Simulation summary

CuS [Cccm]; PBEsol; computed electronic band gap: 0.00 eV
LaPd3B [Pm-3m, cubic], at 4 GPa; PBE; electronic density of states near the Fermi level (within about 0.2 eV): 0.879 states/eV per atom
GeSiCSn [Pmm2, orthorhombic]; PBEsol; volume: 18.4 Å^3/atom
TaTe2 [P6_3/mmc, hexagonal]; PBE+D3(BJ); density: 9.638 g/cm³; avg. NN distance r_NN: 2.782 angstrom; a-axis length: 3.637 angstrom; lattice constant c: 13.12 angstrom; ⟨d⟩ from the Te site to its 3 NNs: 2.782 angstrom; vs experiment: TaTe2 (phase not stated): density = 9.4 g/cm³ (monoclinic)